According to rev-vdW-DF2, a neutral sulfur-site vacancy (V_S) in SSeTa in P6₃mc (24-atom cell, from the pure elements) (remark: doubtful: it includes the strain energy of another functional's geometry) has a formation energy E_f of 3.29 eV.

According to AM05, a neutral titanium-site vacancy (V_Ti) in NTi₃Zn₃ in Fd3̄m (28-atom cell, from the pure elements) (remark: doubtful: it includes the strain energy of another functional's geometry) has a formation energy E_f of 3.51 eV.